{"compound": "monoclinic NaCaGeO4H", "space_group": "P2_1, No. 4", "method": "r2SCAN with spin–orbit coupling", "r²SCAN bandgap including SOC [eV]": 4.54}
{"compound": "trigonal GaAu3Ag7", "space_group": "P3m1, No. 156", "method": "r2SCAN", "remark": "metallic, and in good metals electrons carry most of the heat", "ratio of bulk modulus to shear modulus": 4.10, "longitudinal wave speed cL [km/s]": 3.38, "transverse speed of sound [km/s]": 1.45, "Debye sound velocity vD [km/s]": 1.64, "Debye temperature [K]": 186, "minimum lattice thermal conductivity [W/(m·K)]": 0.51}
{"compound": "FeNiAs", "space_group": "Pm", "method": "r2SCAN", "44 component of the elastic stiffness tensor in Voigt notation [GPa]": 38.3, "55 component of the elastic stiffness tensor in Voigt notation [GPa]": 61.8, "66 component of the elastic stiffness tensor in Voigt notation [GPa]": 52.3, "15 component of the elastic stiffness tensor in Voigt notation [GPa]": -5.1, "25 component of the elastic stiffness tensor in Voigt notation [GPa]": -0.7, "35 component of the elastic stiffness tensor in Voigt notation [GPa]": -1.4}
{"compound": "LuAgSi", "space_group": "P-62m", "method": "r2SCAN", "interband part of Im ε(ω) at a photon energy of 0.5 eV": 23, "interband part of Im ε(ω) at a photon energy of 0.75 eV": 15, "interband part of Im ε(ω) at a photon energy of 1 eV": 18, "interband part of Im ε(ω) at a photon energy of 1.25 eV": 26, "interband part of Im ε(ω) at a photon energy of 1.5 eV": 24, "interband part of Im ε(ω) at a photon energy of 2 eV": 18}
{"compound": "triclinic AmH6S4O16", "space_group": "P-1, No. 2", "method": "r2SCAN+rVV10", "S 3p orbital occupancy per atom": 0.9, "centre of gravity of the occupied S 3p states with respect to the top of the valence band [eV]": -10.69, "O 2p orbital occupancy per atom": 4.3, "centre of gravity of the occupied O 2p states with respect to the top of the valence band [eV]": -7.69}
{"compound": "tetragonal Pd3LaSi", "space_group": "P4mm, No. 99", "method": "r2SCAN", "bulk modulus B [GPa]": 122}
{"compound": "Ag3Pd3IrO8", "space_group": "C2/m", "method": "r2SCAN", "average net Bader charge per Ag atom [e]": 0.68, "average net Bader charge per Pd atom [e]": 1.11, "average net Bader charge per Ir atom [e]": 1.93, "average net Bader charge per O atom [e]": -0.91}
{"compound": "NH6PO4", "space_group": "I-42d", "method": "r2SCAN", "average Bader volume per N atom [Å3]": 16.7, "average Bader volume per H atom [Å3]": 2.1, "average Bader volume per P atom [Å3]": 2.8, "average Bader volume per O atom [Å3]": 17.4}
{"compound": "tetragonal AlNiPt2", "space_group": "P4/mmm, No. 123", "method": "r2SCAN", "magnetic polarization J [T]": 0.18, "spin polarization at EF [%]": -52}
{"compound": "triclinic C26H10F2N4S2", "space_group": "P-1, No. 2", "method": "r2SCAN+rVV10 shifted to the HSE06 gap", "direct absorption edge (α = 10 μm⁻¹) [eV]": 1.54, "ideal solar cell efficiency for a 0.5 μm thick absorber with direct absorption only [%]": 24.9}
{"compound": "rhombohedral Ti3CrGaSe8", "space_group": "R3m, No. 160", "method": "r2SCAN", "electron eff. mass (ab plane) [m_e]": 0.87, "conduction-band effective mass along c [m_e]": 1.4}
{"compound": "monoclinic NpUSr2O6", "space_group": "P2_1/c, No. 14", "method": "r2SCAN+U", "conduction-band effective mass at 5° from the a axis [m_e]": 2.0, "electron mass 5° off the ab-plane normal [m_e]": 3.2, "electron m* (∥ b) [m_e]": 3.3}
{"compound": "monoclinic SrFeTe2O6", "space_group": "C2/c, No. 15", "method": "r2SCAN+U", "average spin moment per Fe atom including induced moments [μB]": 4}
{"compound": "monoclinic Au2NaSb2", "space_group": "C2/m, No. 12", "method": "r2SCAN+rVV10", "bare Drude plasma energy [eV]": 3.92, "lowest unscreened intraband plasma energy over electric-field directions [eV]": 2.59, "lowest plasmon excitation energy [eV]": 12.54, "total solar absorptance of an opaque surface [%]": 51, "fraction of daylight transmitted by a 10-nm-thick film [%]": 29, "width of the hyperbolic frequency range [eV]": 0.00}
{"compound": "tetragonal Rh2NiPa", "space_group": "P4/mmm, No. 123", "method": "r2SCAN", "lightness (L*)": 74, "CIELAB a*": 0.00, "b*": -2, "CIE 1976 a,b chroma": 2}
{"compound": "monoclinic ZnAgSr3", "space_group": "P2_1/m, No. 11", "method": "r2SCAN", "11 component of the elastic stiffness tensor in Voigt notation [GPa]": 32.4, "12 component of the elastic stiffness tensor in Voigt notation [GPa]": 20.2, "13 component of the elastic stiffness tensor in Voigt notation [GPa]": 15.5, "22 component of the elastic stiffness tensor in Voigt notation [GPa]": 36.8, "23 component of the elastic stiffness tensor in Voigt notation [GPa]": 19.3, "33 component of the elastic stiffness tensor in Voigt notation [GPa]": 27.9}